r2SCAN gives LiAgAu$_2$ (space group P4/mmm, No. 123) a share of sunlight that a flat surface absorbs of 19 %, a plasmonic quality −ε1/ε2 at 633 nm of 3.08, a reflectance at 633 nm of 86 %, a transmittance of daylight through a film 10 nm thick of 52 %, a contrast of the reflectance between polarisations at 633 nm of 17 points and a ratio of the second-greatest to the greatest of the three principal plasma energies of 1. r2SCAN predicts that Sr$_2$Mg$_3$Hg (space group R$\bar{3}$m, No. 166) has a share of sunlight that a flat surface absorbs of 25 %, a plasmonic quality −ε1/ε2 at 633 nm of 1.86, a reflectance at 633 nm of 79 %, a transmittance of daylight through a film 10 nm thick of 49 % and a contrast of the reflectance between polarisations at 633 nm of 2 points. r2SCAN+rVV10 predicts that Lu2Cd3Sn3 (space group R-3m) has a share of sunlight that a flat surface absorbs of 27 %, a plasmonic quality −ε1/ε2 at 633 nm of 0.66, a reflectance at 633 nm of 73 %, a transmittance of daylight through a film 10 nm thick of 18 %, a contrast of the reflectance between polarisations at 633 nm of 4 points and a mean ε2 of the transitions between bands from 800 to 2500 nm of 59.9. r2SCAN+rVV10 gives Li3HgSe (space group P4/nmm) a share of sunlight that a flat surface absorbs of 59 %, a plasmonic quality −ε1/ε2 at 633 nm of 0.06 and a reflectance at 633 nm of 45 %. r2SCAN gives Ta$_2$W (space group I4/mmm, No. 139) a share of sunlight that a flat surface absorbs of 37 %, a plasmonic quality −ε1/ε2 at 633 nm of 0.00, a reflectance at 633 nm of 52 % and a share of daylight that a film 10 nm thick passes of 24 %. r2SCAN predicts that Pt$_3$Al (space group Pm$\bar{3}$m, No. 221) has a share of sunlight that a flat surface absorbs of 41 %, a plasmonic quality −ε1/ε2 at 633 nm of 0.00, a reflectance at 633 nm of 60 %, a transmittance of daylight through a film 10 nm thick of 11 %, a contrast of the reflectance between polarisations at 633 nm of 0 points and a mean ε2 of the transitions between bands from 800 to 2500 nm of 20.1. PBEsol predicts that VWP2 (space group P63/mmc) (wavelength: 633, thickness: 10) has a share of sunlight that a flat surface absorbs of 46 %, a share of daylight that a film 10 nm thick passes of 27 % and a width of the hyperbolic range of photon energy of 0.00 eV. r2SCAN+rVV10 predicts that PbSnTe$_4$ (space group P3m1, No. 156) has a share of sunlight that a flat surface absorbs of 23 %, a plasmonic quality −ε1/ε2 at 300 nm of 1.37 and a ratio of the second-greatest to the greatest of the three principal plasma energies of 1. r2SCAN gives CaSc$_2$GaC (space group P4/mmm, No. 123) a share of sunlight that a flat surface absorbs of 52 %, a plasmonic quality −ε1/ε2 at 633 nm of 0.00 and a reflectance at 633 nm of 42 %. r2SCAN predicts that CaMg$_2$Pd (space group Cmcm, No. 63) has a share of sunlight that a flat surface absorbs of 24 %, a plasmonic quality −ε1/ε2 at 532 nm of 1.41, a reflectance at 532 nm of 71 %, a transmittance of daylight through a film 10 nm thick of 47 % and a contrast of the reflectance between polarisations at 532 nm of 10 points. r2SCAN+rVV10 predicts that Nb$_2$Te$_3$ (space group C2/m, No. 12) has a share of sunlight that a flat surface absorbs of 55 % and a redness a* less yellowness b* of 0.00. r2SCAN predicts that Ti$_3$PO$_2$ (space group P$\bar{3}$m1, No. 164) has a share of sunlight that a flat surface absorbs of 32 %, a transmittance of daylight through a film 200 nm thick of 0.0 %, a ratio of the second-greatest to the greatest of the three principal plasma energies of 0.74, a reflectance at 555 nm of 65 %, a plasmonic quality −ε1/ε2 at 555 nm of 0.85 and a contrast of the reflectance between polarisations at 555 nm of 8 points.